At the r2SCAN on r2SCAN+rVV10 geometries level, an F atom (bonded to C; one of 6 alike) of intact adsorbed hexafluoroacetylacetone (enol) on bare Al(111) (coverage 0.91 per nm²) shows a ground-state Bader charge of F of -0.67 e and a full span of initial-state F 1s XPS shifts within the set of like atoms (highest − lowest) of 0.49 eV.

According to r2SCAN on r2SCAN+rVV10 geometries, an F atom (bonded to Ga of the surface; accepting an H bond from O) of reacted HF (split into F (on Ga) and H2O (with OH from the slab, with no bond to the surface)) on hydroxylated β-Ga2O3(010), with 5.8 terminal OH and 5.8 bridging OH per nm² (coverage 0.73 per nm²) (remark: other products may be lower) has a ground-state Bader charge of F of -0.77 e, a Bader charge of F with the core hole (hole charge included) of 0.00 e and a gain in QTAIM electron population of the adsorbate due to the core hole (exaggerates the charge transfer) of 0.23.

According to r2SCAN on r2SCAN+rVV10 geometries, an F atom (in C4F5; bonded to C; F-C 1.29 Å; one of 3 alike) of reacted octafluorocyclobutane (split into C4F5 (on N and Si) and 3 × F (on Si)) on bare β-Si3N4(0001) (coverage 0.67 per nm²) (remark: the surface is metastable, as it has a lower form; other products may be lower) has a ground-state Bader charge of F of -0.64 e, a Bader charge of F with the core hole (hole charge included) of 0.07 e, a gain in QTAIM electron population of the adsorbate due to the core hole (exaggerates the charge transfer) of 0.24 and a full span of initial-state F 1s XPS shifts within the set of like atoms (highest − lowest) of 0.17 eV.

At the r2SCAN on r2SCAN+rVV10 geometries level, a surface F atom (bonded to 3 Y; 0.3 Å above the adsorbate-free surface's top heavy atom) beside reacted SiMe3Cl (split into C3H9Si (on O) and Cl (on Y)) on fluorinated bixbyite Y2O3(111), with 3.1 bridging F per nm² (coverage 0.52 per nm²) (remark: other products may be lower) shows a ground-state Bader charge of F of -0.84 e and a Bader charge of F with the core hole (hole charge included) of -0.05 e.